{"compound": "rutile GeO2", "space_group": "P42/mnm", "system": "Co on Ge's site, charge -2, spin 3/2, about D2h symmetry, nucleus: Ge with 6 O at 1.81 to 1.93 Å, 3.43 Å from the atom with the most spin, mean of 4 alike", "method": "PBEsol on HSE06 geometries", "⁷³Ge quadrupolar coupling constant [MHz]": 30.6, "Voronoi spin population of the atom [electrons]": 0.003}